Calculations on the surface reaction CH2CC(O)O_ads → CHCC(O)O_ads + H_ads on single-crystal Ir(100) with r2SCAN+rVV10//rev-vdW-DF2 (remark: not checked against measurements) yield an energy of reaction with all species adsorbed separately of -0.21 eV. Calculations on hfac* + N2H4* → Hhfac* + NH2NH* on Rh(100) (Hhfac: hexafluoroacetylacetone (enol), hfac: hexafluoroacetylacetonate) with RPBE//rev-vdW-DF2 (remark: not checked against measurements) yield an energy of reaction with all species adsorbed separately of -0.21 eV.